First-principles data

| Compound | Space group | Functional | Volume [Å³/atom] |
|---|---|---|---|
| TiBaRa₂O₅ | Fmmm, no. 69 | r2SCAN meta-GGA | 19 |
| SnKCl₃ | P2₁2₁2₁, no. 19 | r2SCAN+rVV10 | 28 |
| SrHF | P4/nmm, no. 129 | r2SCAN meta-GGA | 16 |
| TlScS2 | P63/mmc | r2SCAN+rVV10 | 23 |
| Rb2MgO2 | Ibam | r2SCAN meta-GGA | 19 |
| Sr3Zr2O7 | I4/mmm | r2SCAN meta-GGA | 15 |
| ReO₃F | Cmc2₁, no. 36 | r2SCAN+rVV10 | 14 |
| Ir₃PaB₂ | P6/mmm, no. 191 | r2SCAN meta-GGA | 14 |